Computed values

Bi1 Ni6 Sb1 Sn2 in Pmm2, no. 25 by GGA-PBE → density of states within about 0.4 eV of the Fermi level 0.516 states/eV per atom
Cd1 O3 Sn1(100) in C2/m, no. 12, thickness t = 17.4 Å by optB88-vdW → surface energy 0.85 J/m²
ordered Mg<sub>0.5</sub>Zn<sub>0.5</sub>O(10-10) in R-3m, no. 166, thickness t = 5.2 Å by r²SCAN → electron affinity 3.02 eV
Ca1 O6 Sr1 Ti2(100) in I-42m, no. 121, thickness t = 8.1 Å by GGA-PBEsol → mean distance to the nearest neighbour 1.979 Å, distance between the film's outermost nuclei 7.310 Å, shortest distance between two atoms 1.757 Å
As1 Ca1 I1 Mg1 in Pmm2, no. 25, germanium replacing arsenic, 1 in every 8 substituted by GGA-PBEsol → net spin moment of the cell 1 μB, largest spin moment on one atom 0.143 μB
InS in P-6m2, sheet, 4 layers by HSE06+D3(BJ) → ionization energy 6.33 eV
Ge1 Pt1, thin (010)-oriented layer, roughly 7 Å in thickness, outermost Pt sites occupied by Zr by GGA-PBEsol → mean distance to the nearest neighbour 2.613 Å, height between the outermost atoms 6.583 Å, distance from a replaced site to the nearest atom of the rest of the film 2.742 Å
NaAlSi in P4/nmm, neutral Na vacancy, 24-atom cell, from the pure elements by BLYP → formation energy 0.91 eV
O1 Zn1(110) in F-43m, no. 216, thickness t = 6.5 Å by PET-OMAD-S+D3(BJ) (machine-learned potential) → surface energy 1.36 J/m²
rock-salt HfN(001), thickness t = 18.2 Å by SevenNet-l3i5 (machine-learned potential) → surface energy 1.40 J/m²
NbWSe3Te in P3m1 by r2SCAN+D3(BJ) (remark: doubtful: the average over energy may be far from the value at the Fermi level itself, and can even change the other way) → density of states within about 0.4 eV of the Fermi level 0.423 states/eV per atom
Mn2SbAs in P-6m2 by GGA-PBEsol → magnetic moment 1.48 μB per atom